DFT results

Si0.5Ge0.5(100), with OH on each dimer's Si and H on its Ge, on alternate sides of the row, N atom (in C8H25HfN4; bonded to 2 C and Hf; one of 3 alike) of reacted Hf(NMe2)4 (turned into C8H25HfN4 (with H from the slab, on O)), coverage 0.82 per nm²
functional: r2SCAN ΔSCF on r2SCAN+rVV10 geometries
remark: its lab check passed, but had no case like this; one random arrangement of the alloy; other products may be lower
binding energy E_b of the nitrogen 1s level with respect to the vacuum level of the surface without adsorbates (calibrated to one measured line): 402.10 eV

missing aluminum atom near the interface of Al0.5Ga0.5N coherently grown on GaN(0001), 1.6 Å deep on the Al0.5Ga0.5N side of interface 1 with Ga-polar (0001) GaN, 4 N neighbours
functional: TASK
remark: one site in one model; one charge is only metastable; the defect moves or rebonds away from this site; a broken-symmetry spin state; the same calculation in HSE06 missed its lab check
ε(+2/+1) − E_VBM, GaN: -0.08 eV

near-interface regular Si–O bond, a-Al2O3 on a-SiO2, 0.4 Å into the amorphous Al2O3 from interface 1, total charge 0, reaction: Si-O + H2O → Si-OH + H-O
functional: HSE06 hybrid DFT
remark: one path at one site in one model; the molecule starts bonded to another atom; not checked against measurements
initial-state energy on the reaction path, measured from the bare neutral site and isolated H2O: -0.56 eV

m-HfO2, Nb_Hf–In_Hf complex, overall spin moment 1 μB when the defect charge is -1, 2 μB when it is -2, metastable arrangement when it is -1
functional: HISS
remark: the pair isn't bound at some charges; the host also self-traps holes; such values missed their lab check
classical (Franck-Condon) emission energy for radiative hole capture at charge -2: 4.29 eV
vertical hole photoionization energy of the defect in charge state -1: 6.29 eV

the reaction CH3CH2I* → C2H5* + I* on Ru(0001) precovered with 4.9 C2H5 per nm², 1.02 nm² cell
functional: harmonic transition-state theory on r2SCAN+rVV10//rev-vdW-DF2
remark: the same calculation in rev-vdW-DF2 missed its lab check on clean surfaces' barriers; the layer has a lower arrangement that the search missed; the program warned about an electronic state; the search may have missed a lower arrangement of the layer
200 °C forward rate constant, log10(k/s⁻¹): 10.1
300 °C forward rate constant, log10(k/s⁻¹): 10.6
400 °C forward rate constant, log10(k/s⁻¹): 10.9
log10 of the reverse rate constant in s⁻¹ at 300 °C, per site at unit coverages: -4.0

bare GaN(10-10) surface, band of the antisymmetric Ga-N stretch of N bonded to three Ga and Si (mixed with the Ga-N stretch of N bonded to two C and Ga; the lower in wavenumber of 2 such; one mode per cell) at the reacting site after the step SiMe3(NMe2) → SiMe3* + NMe2*, 1.0 nm² surface cell
functional: rev-vdW-DF2
remark: the product may have lower forms
harmonic normal-mode frequency: 523 cm^-1

wurtzite Ga0.67Sc0.33N(0001) capacitor with W-terminated WN(0001) electrodes under short-circuit boundary conditions, 8 cation monolayers (ML), ordered zigzag-chain arrangement of the rarer cation, NiAs-type WN lattice-matched to the film by strain, one domain
functional: r2SCAN+rVV10
remark: not checked against measurements
lower principal value of the electrode's lattice-mismatch strain when fitted to the film (positive if stretched): 1.3 %
maximum principal strain of the electrode matched to the film (tensile positive): 1.3 %

amorphous InGaO_x (In/Ga = 1/5), O atom (bonded to 3 Ga; 3.85 Å from the defect) at interstitial H (charge -1; as a hydroxyl; nearest metals Ga at 2.3 Å, Ga at 2.7 Å, Ga at 2.7 Å, Ga at 2.7 Å and In at 2.8 Å)
functional: LAK on r2SCAN geometries
remark: such values missed their lab check; a learned potential made the glass; metals trap two of the electrons, and in HSE06 such forms are almost never as stable as charge +1; includes a lasting rearrangement of the glass
¹⁷O quadrupole coupling constant (C_Q): 4.16 MHz

the aqueous cleavage of the Y-O bond of YF2(H2O)-OY(OH)2(H2O) (a cluster model of Y2O3) by HF with H3O⁺, 3 further explicit waters, etchant at 1 mol/L, its parts already together, a path on which the metal first binds the new group
functional: ωB97M-V/SMD//B3LYP-D4
remark: this method missed its lab check; the metal has fewer neighbors than in many solids, so may react far more easily than its film; the metal may hold too few waters; ωB97M-V's barriers on metals are below measured ones; forms with a further bridge, which can be much lower, were left out
gas-phase electronic energy term in the Gibbs free energy barrier ΔG‡ at 25 °C: 124.9 kJ mol⁻¹
continuum solvation component of the Gibbs free energy barrier at 25 °C: -65.0 kJ mol⁻¹
ΔZPVE term in ΔG‡ (25 °C): -8.5 kJ mol⁻¹
thermal enthalpy term in the activation free energy at 25 °C: 1.2 kJ mol⁻¹
−TΔ‡S (25 °C): -5.1 kJ mol⁻¹

antipolar o-Hf0.5Zr0.5O2 (Pbca) containing 6.25% Al and 3.12% Ti on a cation basis plus compensating V_O on 1.56% of the O sublattice, fully relaxed, single Zr15Hf14Al2TiO63 SQS
functional: HSE06 on r2SCAN+rVV10 geometries
remark: not checked against measurements
offset of the highest occupied level from that of the polar Pca2_1 phase, aligned at the anions: -0.02 eV
CBO with respect to the polar Pca21 phase, aligned at the anions: -0.35 eV

hexagonal La2O3 (space group P-3m1, trigonal), Si_La–N_O complex, charge +1, spin 1/2, on the O site with 6 La at a mean 2.73 Å, about Cs symmetry, nucleus: O with 4 La at 2.33 to 2.41 Å, 3.0 Å from the atom with the most spin, mean of 2 alike
functional: HSE06 hybrid DFT
remark: this charge is never the stable one
isotropic hyperfine parameter a for ¹⁷O: -0.17 MHz
electron–nuclear dipolar coupling constant T for ¹⁷O (A∥ = A_iso + 2T): -0.88 MHz
eQV_zz/h at the ¹⁷O nucleus: 0.29 MHz
EFG asymmetry parameter η: 0.89
integrated spin magnetization in the atom's Voronoi volume: 0.004 electrons
p-projected spin magnetization within the atom's PAW sphere: 0.003 electrons

acid hydrolysis of the Ge–O bond in the GeO2 cluster model Ge(OGeH3)(OH)2-OGeH3 by aqueous H3O⁺, microsolvated by 3 extra waters, 1 mol/L etchant, associative route, not the most favorable path found
functional: ωB97M-V/SMD//B3LYP-D4
remark: this method missed its lab check; probably too high, as the hydronium must stay beside the bond
ΔG‡(25 °C, largest rise from reactants or any earlier minimum): 49.9 kJ mol⁻¹